- 2H-SnS2 (P-3m1): DD-RSH-CAM calculated electronic band gap from the dielectric-dependent range-separated hybrid DD-RSH-CAM 2.50 eV [measured: band gap 2.1 eV (berndtite)]
- Tl3SbTeS2 (P212121): DD-RSH-CAM calculated electronic band gap from the dielectric-dependent range-separated hybrid DD-RSH-CAM 1.34 eV
- Cs2Ba2Mg3(CO3)6 (R-3): DD-RSH-CAM calculated electronic band gap from the dielectric-dependent range-separated hybrid DD-RSH-CAM 8.15 eV